Computed values

Within transition-state theory on optB88-vdW//r2SCAN+rVV10, the reaction O-H* + Hf(MeCp)2Me(OMe) → O-Hf(MeCp)2Me* + MeOH (Hf(MeCp)2Me(OMe) = methoxo(methyl)bis(methylcyclopentadienyl)hafnium) at a full inhibitor layer of bis(dimethylamino)dimethylsilane (bound by SiMe2(NMe2)2 + H* → SiC4H12N* + C2H7N; 1.7 per nm²), less one molecule per cell, on amorphous HfO2 with 6.7 OH per nm² (1.19 nm² cell, gas at 10 Pa) (remark: not checked against measurements; one patch of a glass that a learned potential made; with estimated vibrations) is found to have an activation energy of the reaction from the adsorbed state, from the local Arrhenius slope at 250 °C of 1.08 eV, a base-10 logarithm of the unimolecular rate constant from the adsorbed state in s⁻¹ at 250 °C of -0.6 and a log10 of the reaction probability at 250 °C of -4.0.